Computed values

Nb2CSTe in P3m1, As substituting for Te, 1 in 7 | r2SCAN+D3(BJ) | lattice parameter along the a axis 3.324 Å | lattice constant c 9.102 Å | ⟨d$_{NN}$⟩ (dopant site, 3-fold coordination) 2.678 Å | ΔV$_{atom}$/V$_{atom}$ -0.426 %
SnSi13 in Imm2 | r²SCAN | lattice parameter along the a axis 3.902 Å | b 27.34 Å | lattice constant c 5.521 Å
Cd$_{6}$S$_{2}$Se$_{3}$Te in #8 | r²SCAN | lattice parameter along the a axis 15.99 Å | b 4.332 Å | lattice constant c 10.30 Å
Ba$_{2}$Pt$_{3}$PdZn$_{4}$ in #115 | r²SCAN | lattice parameter along the a axis 4.455 Å | lattice constant c 10.42 Å